First-principles data

tetragonal FeCrTeO6 [P42nm] / r2SCAN / maximum local magnetic moment: 3.90 Bohr magnetons / magnetization: 0.24 T / energetic preference for ferromagnetism over the lowest-lying alternative ordering: -75 meV per magnetic atom
orthorhombic PbHg2O4 [Pbam] / HSE06 / calculated E_gap: 0.43 eV